Calculated properties

compound, space group, system, functional, remark, result, measured
hexagonal diamond Si, P63/mmc, "(10-11) surface, 10.3 Å film, hydrogen-capped", HSE06@PBE, -, computed smallest direct gap 1.847 eV, bulk Si (Fd-3m): smallest direct gap = 3.5 eV (approximate value)
orthorhombic Pd3B(001) surface, #62, 7.2 Å thin film, DFT-PBEsol, -, work function 5.01 eV, -
β-gallium monosulfide, #194, "2D sheet, layer number N = 1", PBE+D3(BJ), -, electron affinity 3.77 eV, -
hexagonal MoTaS2Se2, #187, -, r2SCAN+D3(BJ)-ATM, doubtful, density of states within about 0.4 eV of the Fermi level 0.373 states/eV per atom, -